AuNiSn (P-62m), -0.8% biaxial strain in the (11-20) plane by HSE06 hybrid DFT → computed energy band gap 0.00 eV
LiCuAg3Zn4 (Imm2), +0.5% biaxial strain in the (010) plane by HISS → computed energy band gap 0.00 eV
SnTi3Se6Te2 (P3m1), at 4.5 GPa by LAK → computed energy band gap 0.00 eV
Zr2NiSi2 (Immm), on the lattice of Zr2PdSi2 by GGA-PBEsol → computed energy band gap 0.00 eV